First-principles data

We ran HSE on the $\mathrm{Mn_{i}}$ defect in polar orthorhombic zirconium(IV) oxide (remark: this charge state isn't settled) and found that its distance from the Mn atom to its nearest neighbour, O (charge +5) is 1.84 Å, its distance from the Mn atom to its nearest neighbour, O (charge +4) is 1.85 Å, its distance from the Mn atom to its nearest neighbour, O (charge +3) is 1.83 Å, its distance from the Mn atom to its nearest neighbour, O (charge +2) is 1.94 Å, its distance from the Mn atom to its nearest neighbour, O (charge +1) is 1.91 Å and its distance from the Mn atom to its nearest neighbour, O (charge 0) is 1.91 Å.